crystal	symmetry	case	method	remark	result
monoclinic Cr3Rh4	C2/m	-	r2SCAN	-	Curie temperature (Tc) 712 K; spin-wave stiffness 1590 meV Å²; Aex 13 pJ/m
tetragonal Ba2AuBi5	I4mm	197Au Mössbauer resonance	r2SCAN+rVV10	-	Au quadrupole splitting 1.95 mm/s; principal component of the electric field gradient at the gold site 18.3 ×10²¹ V/m²; EFG asymmetry parameter η at the Au site 0.00
triclinic Li4WO5	P-1	O-site Cl, 2i site at (0.28, 0.01, 0.25), under the growth conditions most favorable for the defect	r2SCAN with HSE06 band edges	further charges may be stable	defect formation energy with EF halfway between the VBM and CBM 0.69 eV
UH8C14O6	C2/m	-	r2SCAN+rVV10 shifted to the HSE06 gap	-	νd 10
Co2Ni3Ir	Cmmm	-	r2SCAN + spin-orbit coupling	-	magneto-crystalline anisotropy energy density K_MCA 2.79 MJ/m³; magnetocrystalline anisotropy energy 0.24 meV per magnetic atom; μ₀H_a 5.8 T; κ (magnetic hardness) 1.55; theoretical limit of the magnetic energy product (BH)_max 290 kJ/m³
monoclinic CdZn2Se3	Cc	-	r2SCAN+rVV10 and r2SCAN	-	hole polaron effective mass 0.83 m₀
triclinic KF5	P-1	-	HSE06	-	computed energy band gap 4.14 eV
lambda-praseodymium borate	-	B interstitial, at the allowed chemical potentials that minimize its formation energy	r2SCAN with HSE06 band edges	further charges may be stable	defect formation energy with EF halfway between the VBM and CBM 2.29 eV